DFT results

We ran DFT-PBE on the (100) surface of Pt2GeSi (Pmn21) (7.2 Å film) (remark: doubtful: it includes the strain energy of another functional's geometry) and found that its E<sub>surf</sub> is 1.24 J m-2.